DFT results

compound; space group; case; functional; remark; E_f [eV]
MnGaGe; I4/mmm; neutral Ge vacancy, 30-atom cell, from the pure elements; MACE-MPA-0 (machine-learned potential); -; 1.65
intermetallic PtNi6AgAl8; Cmmm; neutral missing Ni atom (VNi) (site 1 of 3), 32-atom simulation cell, with respect to the elemental phases; PET-OMat-S (machine-learned potential); -; 1.13
PdAg2F5 (palladium silver fluoride); P-1; neutral missing Pd atom (VPd), 32-atom simulation cell, with respect to the elemental phases; mBEEF; doubtful: it includes the strain energy of another functional's geometry; 2.80
InGa2P2Sb; Cm; neutral Sb-on-In antisite (SbIn), 36-atom simulation cell, with respect to the elemental phases; DFT-PBEsol; -; 1.74